r²SCAN+rVV10 run on Ga8BiSb7 (F-43m) finished: ρ = 5.84 g cm⁻³, energy above the lowest-energy combination of other phases = 4 meV atom⁻¹, atomisation energy per atom = 3.08 eV/atom